RuFeZrSr$_3$O$_9$ (space group P3m1, no. 156)
functional: r²SCAN
remark: doubtful
net magnetic moment μ: 0.27 μB/atom

Ac$_2$ZnO$_4$ (space group I4/mmm, no. 139), (001)-plane biaxial strain: +0.5%
functional: MACE-MPA-0+D3(BJ) (machine-learned potential)
elastic strain energy: 0.572 meV per atom
mean in-plane normal stress in the tension-positive convention: 1.215 GPa

ordered Zr$_{0.75}$Ti$_{0.25}$As (space group P3m1, no. 156), at a pressure of 7.5 GPa
functional: HSE
calculated band gap: 0.00 eV

ZrPo (space group P6$_3$/mmc, no. 194), uniaxial [1-100] strain of +0.5%
functional: GGA-PBEsol
lowest zone-centre optic mode frequency (negative when imaginary): 92.86 cm-1

Sc4WMn5 (space group P4/mmm), spins ferromagnetic
functional: GGA-PBEsol
DOS within ~0.4 eV of E$_F$: 1.176 states/eV per atom
largest on-site spin moment: 2.111 μ_B

ScGe3BiTe6 (space group R3m), at 6 GPa
functional: r2SCAN+rVV10
volume change: -12.00 %

Ga$_6$InAs$_7$ (space group R3m, no. 160), (0001)-plane biaxial strain: -0.8%
functional: HSE
lattice constant a: 4.022 Å
cell length c: 69.90 Å
ρ: 5.381 g/cm3
mean NN distance: 2.463 Å
smallest first-neighbour distance of arsenic: 2.444 Å
largest As–ligand distance in the first coordination shell: 2.630 Å

Sn$_3$GeSi$_8$ (space group Cm, no. 8), uniaxial [001] strain of -1.5%
functional: LDA
cell volume per atom: 24.1 Å^3/atom

ZnCa$_4$O$_5$ (space group I4, no. 79)
functional: HSE06+BSE
index of refraction at 589 nm (excitons included): 1.996

CuMoO4 (space group C2/c)
functional: r²SCAN
ρ: 5.331 g/cm3
mean NN distance: 1.832 Å
lattice constant a: 10.53 Å
b lattice parameter: 6.188 Å
cell length c: 4.682 Å
β angle of the conventional unit cell: 114.2 °

VTiO$_4$ (space group I-4m2, no. 119), (001)-plane biaxial strain: +0.75%
functional: r²SCAN
net magnetic moment μ: 0.17 μB/atom

CoIrF6 (space group R-3)
functional: GGA-PBEsol
DOS within ~0.4 eV of E$_F$: 0.721 states/eV per atom
spin polarization ratio near the Fermi energy: -64.92 %
largest on-site spin moment: 2.699 μ_B

NiPtPdSi3 (space group P4mm), at 20 GPa
functional: rSCAN
calculated band gap: 0.00 eV

ZnIr$_4$Ca$_2$Si$_3$ (space group P-4m2, no. 115), at the lattice parameters of Ca$_2$Ir$_4$ZnGe$_3$
functional: r²SCAN
bulk modulus B: 124 GPa

GaCrF$_6$ (space group R-3, no. 148), at the lattice parameters of CrAlF$_6$
functional: GGA-PBEsol
remark: doubtful
average nearest-neighbor distance at the 6-coordinate Ga site: 1.895 Å

Sn2Te (space group P63/mmc)
functional: PET-OMat-S (machine-learned potential)
C44: 26.83 GPa
Poisson's ratio (Voigt–Reuss–Hill average): 0.369

AlAgPtRh (space group F-43m, no. 216)
functional: r²SCAN
cell volume per atom: 15.1 Å^3/atom

Sn$_2$ZrS$_6$ (space group R-3, no. 148)
functional: MS1
remark: doubtful: it includes the strain energy of another functional's geometry
formation energy: -0.75 eV/atom

Ti$_2$MoNbO$_8$ (space group C222, no. 21), (001)-plane biaxial strain: -4.5%
functional: GGA-PBEsol
remark: doubtful: the average over energy may be far from the value at the Fermi level itself, and can even change the other way
DOS within ~0.4 eV of E$_F$: 0.436 states/eV per atom

Mn3AlTe6 (space group Pm)
functional: SevenNet-0 (machine-learned potential)
formation energy: -0.21 eV/atom

Li7Nb12S24 (space group P-1)
functional: SG4
cell volume per atom: 17.0 Å^3/atom

BiBaSe$_2$F (space group P4/nmm, no. 129)
functional: r²SCAN
formation energy: -1.95 eV/atom

Ba2MgUO6 (space group Fm-3m)
functional: r²SCAN
cell volume per atom: 14.7 Å^3/atom

Ag9Zn (space group P4/m)
functional: SevenNet-0 (machine-learned potential)
lowest zone-centre optic mode frequency (negative when imaginary): 60.09 cm-1